- NpOF4 in I4/m, no. 87: r2SCAN+rVV10 sizes of spin moments (with spin-orbit coupling, Np) 0.94 μB
- ZrMn6Sn4Ge2 in P6/mmm, no. 191: r2SCAN sizes of spin moments (with spin-orbit coupling, Mn) 3.30 μB